HSE06 predicts that Au on Si's site in zinc-blende SiGe (space group F-43m) (an ordered alloy, in its lowest form at each charge) (remark: the spin is unsure; it may have changed its form; not checked against measurements) has a transition level above the valence band top at -1% strain under uniaxial stress along [110] in the most favourable orientation (+1/0) of 0.153 eV.